Compound, Space group, Method, Remark, Result, experiment
Rh2AgSn4, R-3m, PET-MAD-S 1.6 (machine-learned potential), -, modulus of rigidity (Hill average) 25.74 GPa; Hill Young's modulus EH 70.60 GPa; elastic stiffness coefficient c11 109.3 GPa; elastic stiffness coefficient c12 77.57 GPa; elastic stiffness coefficient c13 72.91 GPa; elastic stiffness coefficient c33 173.0 GPa, -
RbScGaF7, Amm2, r2SCAN meta-GGA, -, "modulus of rigidity (Hill average) 37.81 GPa; Hill Young's modulus EH 99.84 GPa; ν (Hill average) 0.320; speed of sound (longitudinal, polycrystalline) 5.901 km/s; polycrystalline shear wave velocity 3.035 km/s; θD^el 425.2 K", -
Ba3NF3, P21/m, PET-MAD-S 1.6 (machine-learned potential), -, "modulus of rigidity (Hill average) 22.81 GPa; Hill Young's modulus EH 58.67 GPa; ν (Hill average) 0.286; speed of sound (longitudinal, polycrystalline) 3.906 km/s; polycrystalline shear wave velocity 2.139 km/s; θD^el 249.8 K", -
SrCaCo4Ga2B2, C2, MACE-MPA-0 (machine-learned potential), -, "modulus of rigidity (Hill average) 38.82 GPa; Hill Young's modulus EH 103.2 GPa; highest Γ-point phonon frequency of the simulation cell 456.2 cm⁻¹; ν (Hill average) 0.329; speed of sound (longitudinal, polycrystalline) 5.182 km/s; polycrystalline shear wave velocity 2.615 km/s", -
CuBSSe, I212121, HSE06 hybrid DFT, -, "modulus of rigidity (Hill average) 56.81 GPa; Hill Young's modulus EH 144.1 GPa; ν (Hill average) 0.268; speed of sound (longitudinal, polycrystalline) 6.008 km/s; polycrystalline shear wave velocity 3.383 km/s; θD^el 449.4 K", -
MnNi5Zn6, Immm, PET-OMat-S (machine-learned potential), -, "modulus of rigidity (Hill average) 54.44 GPa; Hill Young's modulus EH 143.7 GPa; ν (Hill average) 0.320; speed of sound (longitudinal, polycrystalline) 4.973 km/s; polycrystalline shear wave velocity 2.558 km/s; θD^el 369.3 K", -
La4SnPbO10, P2/m, HSE06 hybrid DFT, -, "modulus of rigidity (Hill average) 66.50 GPa; Hill Young's modulus EH 174.4 GPa; E_mix (ref. La2SnO5 and La2PbO5, both Pbam) 1.683 meV/atom; ν (Hill average) 0.311; speed of sound (longitudinal, polycrystalline) 5.558 km/s; polycrystalline shear wave velocity 2.910 km/s", -
Ag2TlInS4, I-4, r2SCAN meta-GGA, -, "modulus of rigidity (Hill average) 13.87 GPa; Hill Young's modulus EH 38.45 GPa; E_mix (ref. AgInS2 and AgTlS2, both I-42d) 1.872 meV/atom; ν (Hill average) 0.387; speed of sound (longitudinal, polycrystalline) 3.699 km/s; polycrystalline shear wave velocity 1.591 km/s", -
Ta3V3Si2Ge, P-6, SevenNet-l3i5 (machine-learned potential), -, "modulus of rigidity (Hill average) 72.13 GPa; Hill Young's modulus EH 191.6 GPa; highest Γ-point phonon frequency of the simulation cell 376.1 cm⁻¹; E_mix (ref. TaVGe and TaVSi, both P-62m) -14.54 meV/atom; ν (Hill average) 0.328; speed of sound (longitudinal, polycrystalline) 5.255 km/s", -
Ba2CdSb2, Ibam, PET-OMat-S (machine-learned potential), -, modulus of rigidity (Hill average) 14.07 GPa; Hill Young's modulus EH 36.57 GPa; ν (Hill average) 0.299, -
Nb2Cu3Al, P63/mmc, PET-OMat-S (machine-learned potential), -, modulus of rigidity (Hill average) 75.16 GPa; Hill Young's modulus EH 195.2 GPa; elastic stiffness coefficient c11 255.9 GPa; elastic stiffness coefficient c12 108.9 GPa; elastic stiffness coefficient c13 117.3 GPa; elastic stiffness coefficient c33 256.2 GPa, -
chalcopyrite ZnSnAs2, I-42d, PET-MAD-S 1.6 (machine-learned potential), -, modulus of rigidity (Hill average) 32.68 GPa; Hill Young's modulus EH 82.44 GPa; elastic stiffness coefficient c11 85.94 GPa; elastic stiffness coefficient c12 42.12 GPa; elastic stiffness coefficient c13 43.78 GPa; elastic stiffness coefficient c33 87.18 GPa, Young's modulus = 98 GPa
Ce2InGe2, P4/mbm, MACE-MPA-0 (machine-learned potential), -, modulus of rigidity (Hill average) 29.50 GPa; Hill Young's modulus EH 76.07 GPa; elastic stiffness coefficient c11 71.07 GPa; elastic stiffness coefficient c12 44.86 GPa; elastic stiffness coefficient c13 52.15 GPa; elastic stiffness coefficient c33 124.9 GPa, -
HfTi3Ni4Si4, P-43m, MACE-MPA-0 (machine-learned potential), -, "modulus of rigidity (Hill average) 74.26 GPa; Hill Young's modulus EH 191.1 GPa; highest Γ-point phonon frequency of the simulation cell 358.8 cm⁻¹; E_mix (ref. TiNiSi and HfNiSi, both F-43m) 1.893 meV/atom; ν (Hill average) 0.286; speed of sound (longitudinal, polycrystalline) 6.303 km/s", -
CoNi2Al2, R-3m, EAM (force field), -, modulus of rigidity (Hill average) 58.67 GPa; Hill Young's modulus EH 156.4 GPa; elastic stiffness coefficient c11 212.4 GPa; elastic stiffness coefficient c12 105.4 GPa; elastic stiffness coefficient c13 112.1 GPa; elastic stiffness coefficient c33 360.4 GPa, -
Sr3AlGaAs4, Cm, PET-OMat-S (machine-learned potential), -, "modulus of rigidity (Hill average) 15.40 GPa; Hill Young's modulus EH 40.35 GPa; highest Γ-point phonon frequency of the simulation cell 341.8 cm⁻¹; ν (Hill average) 0.310; speed of sound (longitudinal, polycrystalline) 3.562 km/s; polycrystalline shear wave velocity 1.868 km/s", -
Ti2V3Fe, R-3m, MACE-MPA-0 (machine-learned potential), doubtful: it relaxed to a cell whose proportions differ from the given one's by over 8%, modulus of rigidity (Hill average) 56.02 GPa; Hill Young's modulus EH 149.6 GPa; elastic stiffness coefficient c11 213.1 GPa; elastic stiffness coefficient c12 106.1 GPa; elastic stiffness coefficient c13 126.0 GPa; elastic stiffness coefficient c33 219.1 GPa, -
PbTe, P63/mmc, SevenNet-l3i5 (machine-learned potential), -, modulus of rigidity (Hill average) 18.86 GPa; Hill Young's modulus EH 48.51 GPa; elastic stiffness coefficient c11 54.75 GPa; elastic stiffness coefficient c12 29.69 GPa; elastic stiffness coefficient c13 29.10 GPa; elastic stiffness coefficient c33 54.29 GPa, "PbTe (Fm-3m): shear modulus = 22.6 GPa; PbTe (rock salt, Fm-3m): Young's modulus = 54.1 GPa (ultrasonic sound velocity)"
ordered Ga0.4Al0.6N, Imm2, PET-OMat-S (machine-learned potential), -, "modulus of rigidity (Hill average) 117.1 GPa; Hill Young's modulus EH 289.3 GPa; ν (Hill average) 0.236; Vickers hardness predicted by an empirical model 17.68 GPa; speed of sound (longitudinal, polycrystalline) 8.819 km/s; polycrystalline shear wave velocity 5.187 km/s", -
Ni3CuAl2, Cmmm, MACE-MPA-0 (machine-learned potential), -, "modulus of rigidity (Hill average) 60.57 GPa; Hill Young's modulus EH 160.7 GPa; ν (Hill average) 0.327; speed of sound (longitudinal, polycrystalline) 5.843 km/s; polycrystalline shear wave velocity 2.965 km/s; θD^el 434.7 K", -
RuPd2Pt6, Immm, PET-OMat-S (machine-learned potential), -, "modulus of rigidity (Hill average) 63.05 GPa; Hill Young's modulus EH 172.7 GPa; highest Γ-point phonon frequency of the simulation cell 180.6 cm⁻¹; E_mix (ref. RuPt8 and RuPd8, both I4/mmm) -15.94 meV/atom; ν (Hill average) 0.370; speed of sound (longitudinal, polycrystalline) 4.133 km/s", -
Al3GaSb3As, R3m, PET-MAD-S 1.6 (machine-learned potential), -, "modulus of rigidity (Hill average) 29.89 GPa; Hill Young's modulus EH 75.69 GPa; highest Γ-point phonon frequency of the simulation cell 338.7 cm⁻¹; E_mix (ref. Al3GaSb4 and Al3GaAs4, both P-43m) 22.36 meV/atom; ν (Hill average) 0.266; Vickers hardness predicted by an empirical model 4.513 GPa", -
ordered CdSe0.25Te0.75, Amm2, DFT-LDA, -, "modulus of rigidity (Hill average) 15.28 GPa; Hill Young's modulus EH 41.40 GPa; ν (Hill average) 0.354; speed of sound (longitudinal, polycrystalline) 3.386 km/s; polycrystalline shear wave velocity 1.607 km/s; θD^el 169.6 K", -
Ba3La4O9, R3, SevenNet-l3i5 (machine-learned potential), -, modulus of rigidity (Hill average) 31.85 GPa; Hill Young's modulus EH 85.00 GPa; elastic stiffness coefficient c11 141.8 GPa; elastic stiffness coefficient c12 73.24 GPa; elastic stiffness coefficient c13 48.86 GPa; elastic stiffness coefficient c33 145.2 GPa, -
Lu2Hf4C3N3, P2/m, SevenNet-l3i5 (machine-learned potential), -, "modulus of rigidity (Hill average) 140.3 GPa; Hill Young's modulus EH 345.1 GPa; highest Γ-point phonon frequency of the simulation cell 653.2 cm⁻¹; ν (Hill average) 0.229; speed of sound (longitudinal, polycrystalline) 5.678 km/s; polycrystalline shear wave velocity 3.365 km/s", -
HgZn3STe3, P3m1, Stillinger-Weber (force field), -, modulus of rigidity (Hill average) 22.00 GPa; Hill Young's modulus EH 59.18 GPa; elastic stiffness coefficient c11 95.03 GPa; elastic stiffness coefficient c12 52.06 GPa; elastic stiffness coefficient c13 45.01 GPa; elastic stiffness coefficient c33 97.51 GPa, -
TiNb3NiCu3, Pmm2, SevenNet-0 (machine-learned potential), doubtful: it relaxed to a cell whose proportions differ from the given one's by over 8%, "modulus of rigidity (Hill average) 26.56 GPa; Hill Young's modulus EH 75.94 GPa; highest Γ-point phonon frequency of the simulation cell 245.0 cm⁻¹; ν (Hill average) 0.429; speed of sound (longitudinal, polycrystalline) 5.154 km/s; polycrystalline shear wave velocity 1.812 km/s", -
ordered CaMg0.25Zn0.75, I4/mmm, MACE-MPA-0 (machine-learned potential), -, modulus of rigidity (Hill average) 18.09 GPa; Hill Young's modulus EH 44.47 GPa; elastic stiffness coefficient c11 43.26 GPa; elastic stiffness coefficient c12 20.25 GPa; elastic stiffness coefficient c13 18.21 GPa; elastic stiffness coefficient c33 46.18 GPa, -
HfNbNiGe2, C2/m, PET-OMat-S (machine-learned potential), -, "modulus of rigidity (Hill average) 77.82 GPa; Hill Young's modulus EH 201.5 GPa; ν (Hill average) 0.294; speed of sound (longitudinal, polycrystalline) 5.197 km/s; polycrystalline shear wave velocity 2.805 km/s; θD^el 370.2 K", -
Cr2Hf2C3, C2/m, PET-OMat-S (machine-learned potential), -, "modulus of rigidity (Hill average) 140.8 GPa; Hill Young's modulus EH 350.0 GPa; ν (Hill average) 0.243; speed of sound (longitudinal, polycrystalline) 6.398 km/s; polycrystalline shear wave velocity 3.727 km/s; θD^el 543.2 K", -
RbAgHgSe2, I-4m2, DFT (PBEsol), -, "modulus of rigidity (Hill average) 10.34 GPa; Hill Young's modulus EH 27.64 GPa; ν (Hill average) 0.336; speed of sound (longitudinal, polycrystalline) 2.463 km/s; polycrystalline shear wave velocity 1.223 km/s; θD^el 137.1 K", -
CoVS3, P21/m, SevenNet-0 (machine-learned potential), -, "modulus of rigidity (Hill average) 33.46 GPa; Hill Young's modulus EH 85.15 GPa; ν (Hill average) 0.272; speed of sound (longitudinal, polycrystalline) 4.862 km/s; polycrystalline shear wave velocity 2.720 km/s; θD^el 364.4 K", -